single B-for-W substitution 3.1 Å under the terminating Si plane of tetragonal WSi₂(112), relaxed B position: off-site / r2SCAN+rVV10 on rescaled rev-vdW-DF2 geometries (remark: the same calculation in rev-vdW-DF2 missed its lab check on pure metals; a host atom moved far off its site; metastable, as the impurity lies lower away from the site) / ΔE for host + BH₃(g) → host with B in place of one W + 3/2 H₂(g) + W(s): 2.50 eV / energy of the impurity at this site relative to the same kind of site 5.1 Å deep (negative means more stable here): -1.41 eV
Br⁻ formation from gas-phase MoBr₂(CO)₄⁻ by neutral loss of MoBr(CO)₄ / ωB97M-V//ωB97X-D3(BJ) (remark: not checked against measurements) / dissociation energy at 0 K: 2.44 eV